formula & space group & system & functional & remark & result \\
\hline
PtPd & I4$_{1}$/amd & - & HSE06 hybrid DFT & doubtful: it includes the strain energy of another functional's geometry & energy relative to the CuPt-type phase 24.07 meV atom⁻¹ \\
MgCd$_{4}$S$_{2}$Se$_{3}$ & R3m & - & HSE06 hybrid DFT & - & computed smallest valence-to-conduction band gap at the same k-point 1.726 eV \\
Al$_{4}$P$_{2}$AsSb & I$\bar{4}$2m & - & r2SCAN+rVV10 & - & atomic volume 23.0 A^3/atom \\
Mg2NbPd3 & P4/mmm & +2% biaxial strain in the (100) plane & HSE06 hybrid DFT & - & N(E) within ~0.2 eV of E$_{F}$ 0.364 states/eV per atom; average of the two in-plane principal stresses (tension taken as positive) 3.933 GPa \\